Computed values

otherwise H-passivated Si(001)-(2×1) surface, band of the Ge-Cl stretch of Cl bonded to Ge (one mode per cell) at the reacting site before the step Cl* + H* → HCl(g) (with one atom from each of two neighbouring top atoms that aren't dimerised (GeH-Cl and GeH-H); each site atom also has an outer H), 2.4 nm² supercell; rev-vdW-DF2; ν̃_harm 364 cm⁻¹
c-[C(CHCH)CHCHCHCHCH]* + O* → c-[C(CHCH)CCHCHCHCH]* + OH* on Ru(10-15); optB88-vdW//rev-vdW-DF2 (remark: not checked against measurements); reaction energy relative to isolated adsorbed species, without coadsorbate interactions 0.38 eV
bare W(110) slab, surface W atom (bonded to 10 W, and to Mo of the adsorbate; level with the adsorbate-free surface's top heavy atom) beside the adsorbed product of the step MoO2Cl2 → MoO2Cl* + Cl*, surface coverage 0.88 nm⁻²; r²SCAN ΔSCF on r²SCAN+rVV10 geometries (remark: its lab check passed, but had no case like this; the product may have lower forms); W 4f7/2 XPS peak position on a Fermi-referenced binding-energy scale calibrated with one measured line 30.89 eV; W 4f7/2 CLS relative to the substrate component -0.50 eV; initial-state contribution to the substrate-referenced tungsten 4f7/2 binding-energy shift -0.47 eV; final-state relaxation term in BE(W 4f7/2) − BE(substrate W 4f7/2) -0.03 eV
amorphous MoO3 with 4.1 OH/nm² (model of the native oxide on Mo), RuO4 adsorbed, 1.46 nm² surface unit cell; transition-state theory on rev-vdW-DF2//r²SCAN+rVV10 (remark: not checked against measurements; one patch of a glass that a learned potential made); log10 of the rate constant for non-dissociative desorption in s⁻¹ at 150 °C 12.7
first transition state in the aqueous oxidation of the Si-Si bond of SiH2F-SiH3 (a cluster model of silicon) by peracetic acid, 3 further explicit waters, etchant at 1 mol/L, multistep oxidation; at this point: Si-O forms and 2 H transfers; B3LYP-D4/C-PCM; r(Si–Si_leaving) 2.356 Å; imaginary frequency (absolute value) 503 cm⁻¹; forming Si–O bond distance 1.954 Å; angle of the bond being formed to the leaving-group bond 90 °
the gas-phase dissociation VCl3(SH) → VCl3 + SH; CCSD(T)//ωB97X-D3(BJ) (remark: not checked against measurements; some of this molecule's thresholds have a large triples correction); bond dissociation energy at 0 K 2.47 eV
bare TiN(100) slab, reaction [C5H7O2]* + Mo(MeCp)(CO)2(NO) → [C5H7O2]Mo(MeCp)(CO)(NO)* + CO (Mo(MeCp)(CO)2(NO) = dicarbonyl(methylcyclopentadienyl)(nitrosyl)molybdenum) at a full inhibitor layer of acetylacetone (enol) (bound by Hacac → C5H7O2* + ½ H2; 3.4 per nm²), 1.78 nm² surface unit cell; optB88-vdW//r²SCAN+rVV10 (remark: not checked against measurements; from a constrained structure, not a true saddle); saddle-point energy relative to the isolated reactants 3.34 eV
TiSi2 (Fddd), randomly placed Si vacancies, 11.9 per 100 lattice sites, or 18% of the Si sites; DFT-PBEsol (remark: the lattice partly rebuilt itself on relaxing; a cell changed shape, which a film might not allow; not fully relaxed); root-mean-square displacement of atoms from their ideal lattice positions 0.64 Å; largest principal strain against the perfect crystal at equal volume (in any cell, uncertain by up to 2 points) 6.9 %
step in which adsorbed CH2CH2CCCHCHC and adsorbed O react to give adsorbed CHCH2CCCHCHC and adsorbed OH on Ir(211); harmonic transition-state theory on RPBE//rev-vdW-DF2; log10 of the forward rate constant in site⁻¹ s⁻¹ at 200 °C and unit coverages -1.6; log10 of the forward rate constant in site⁻¹ s⁻¹ at 300 °C and unit coverages 1.0; log10 of the forward rate constant in site⁻¹ s⁻¹ at 400 °C and unit coverages 2.8; base-10 logarithm of the per-site reverse rate constant in s⁻¹ at 300 °C and unit coverages 0.0
pair of neutral C and Rb atoms in vacuum, lowest-energy state found, with respect to the isolated atoms; scalar-relativistic ωB97M-V (remark: not checked against measurements); potential energy of interaction with the atoms 1.5 Å apart 4.893 eV; potential energy of interaction with the atoms 1.6 Å apart 3.184 eV; potential energy of interaction with the atoms 1.8 Å apart 1.118 eV; potential energy of interaction with the atoms 2 Å apart -0.473 eV; potential energy of interaction with the atoms 2.2 Å apart -1.555 eV
gas-phase dissociative ionization e⁻ + Zn(CH2SiMe3)Cl → ZnCl⁺ + CH2SiMe3 + 2 e⁻; B2GP-PLYP-D3(BJ)//ωB97X-D3(BJ) (remark: not checked against measurements); thermodynamic threshold energy at 0 K 12.14 eV
vitreous MgSiO3, one H2 molecule, one amorphous cell, at its Mg3Si3O6 ring bottleneck, nearest atom 1.1 Å from the center in the gas-free matrix, minimum penetrant–matrix distance H–O 1.69 Å; rev-vdW-DF2 on r²SCAN+rVV10 geometries (remark: not checked against measurements; a learned potential made the glass; bonds of the glass change); bottleneck energy of the easiest permeation path through the glass, relative to the permeant in vacuum 1.52 eV; ETS − E_min for diffusion (TS: highest point of the easiest path through the glass, min: lowest-energy site) 1.42 eV
one Mn atom on a free-standing graphene membrane with a N-substituted one-ring nanopore (6 C atoms missing, 6 rim atoms replaced by N); HSE06+rVV10 on r²SCAN+rVV10 geometries (remark: the same calculation in r2SCAN+rVV10 missed its lab check); binding energy at the global-minimum site with respect to the free atom, positive if bound 4.10 eV; energy relative to an adatom on the pristine sheet at its deepest site -4.06 eV
hydroxylated monoclinic HfO2(-111), with 2.3 terminal OH and 2.3 bridging OH per nm², reaction O-H* + MoO2Cl2 → O-MoO2Cl* + HCl, 1.31 nm² cell, gas at 10 Pa; transition-state theory on HSE06-D3(BJ)//r²SCAN+rVV10 (remark: r2SCAN+rVV10 missed its lab check on sticking probabilities; a lower path may exist; with estimated vibrations); Arrhenius activation energy of the reaction from the adsorbed state at 250 °C 0.52 eV; log10 k_fwd (k_fwd in s⁻¹, adsorbed reactant) at 250 °C 9.2; log10 kr (reverse reaction, kr in s⁻¹) at 250 °C 8.8; log10 of the reaction probability per impingement at T = 250 °C 0.0
pair of neutral Se and Sb atoms in vacuum, lowest-energy state found, separate α and β spatial orbitals; scalar-relativistic r²SCAN; excess of α over β electrons at an interatomic distance of 1.4 Å 1; excess of α over β electrons at an interatomic distance of 1.5 Å 1; excess of α over β electrons at an interatomic distance of 1.6 Å 1; excess of α over β electrons at an interatomic distance of 1.8 Å 1; excess of α over β electrons at an interatomic distance of 2 Å 1; excess of α over β electrons at an interatomic distance of 2.2 Å 1
polar orthorhombic (Pca21) Hf0.5Zr0.5O2 with Ti on 18.8% of the cation sites, stress-free, one quasi-random Hf13Zr13Ti6O64 cell, single domain, axis 1 the long one and 3 along the polarization as counted from fluorite; DFT-r2SCAN (remark: not checked against measurements; uncertain, as one strain is very soft); d33 -4.9 pm/V; d31 -24.8 pm/V; d32 -2.6 pm/V; d15 -20.4 pm/V; d24 5.7 pm/V
amorphous multicomponent oxide with In, Ga and Zn cations in a mole ratio of 1:1:2, Ga atom (neighbours O at 1.79, 1.84, 1.92 and 1.95 Å; nearest metal Zn at 2.73 Å; 2.45 Å from the defect) at interstitial H (charge +1; as a hydroxyl; nearest metals Ga at 2.5 Å, Zn at 2.6 Å, Zn at 2.6 Å, Ga at 2.7 Å and In at 2.7 Å); HSE06 on r²SCAN geometries (remark: such values missed their lab check; a learned potential made the glass); nuclear quadrupole coupling constant C_Q of ⁷¹Ga -28.9 MHz; EFG tensor asymmetry 0.77
gaseous ZrCpH, name: (cyclopentadienyl)hydridozirconium; B2GP-PLYP-D3(BJ)//ωB97X-D3(BJ) (remark: the singlet is spin-contaminated, so the true gap is probably about twice this); electronic energy of the singlet state with respect to the triplet state 0.13 eV
cubic calcium difluoride (CaF2) (Fm-3m), zinc interstitial; DD-RSH-CAM (remark: a lower state may be missing; a further charge may be stable; this method missed its lab check); maximum stable charge state, q_max 2 e; q_min (lowest stable charge state) -2 e
bare Mo(110) slab, C atom (bonded to 3 H and C) of intact adsorbed EtI, surface coverage 0.89 nm⁻²; r²SCAN on r²SCAN+rVV10 geometries (remark: at best metastable, as a reacted form is lower); net Bader charge of the carbon atom in the ground state -0.02 e; Bader atomic charge q(C) in the core-hole final state, hole charge counted -1.14 e; Bader electron gain ΔN of the adsorbate in response to core ionization (overestimates the transferred charge) 0.58
the reaction Mo(CH3NCH2)* → Mo* + CH3NCH2* on Mo/N-terminated β-Mo2N(001); r²SCAN+rVV10//rev-vdW-DF2 (remark: this method puts whole depositions too far uphill); reaction energy relative to isolated adsorbed species, without coadsorbate interactions 0.23 eV
gaseous BCl(NEtMe), name: chloro(ethylmethylamido)boron; binary-encounter-Bethe (BEB) theory on Hartree-Fock orbitals with an ωB97M-V threshold (remark: not checked against measurements); peak electron-impact total ionization cross section (TICS) 14.8 Å²; electron impact energy at maximum σ_ion 74 eV
c-boron nitride, titanium interstitial; DD-RSH-CAM; nearest-neighbour distance dNN of Ti (neighbour: B), charge -2 1.86 Å
cubic MgO (110) slab model (rock salt, Fm-3m, 10 cation layers, no substrate), 2×2 cell, with 1 × (O replaced by 2 Cl) on each face per 50 Å² cell; r²SCAN+rVV10 (remark: not checked against measurements); cation Bader charge averaged over cation layer 1 on both sides (layer 1 = outermost) 1.66 e; cation Bader charge averaged over cation layer 2 on both sides (layer 1 = outermost) 1.66 e; cation Bader charge averaged over cation layer 3 on both sides (layer 1 = outermost) 1.67 e; cation Bader charge averaged over cation layer 4 on both sides (layer 1 = outermost) 1.67 e; cation Bader charge averaged over cation layer 5 on both sides (layer 1 = outermost) 1.67 e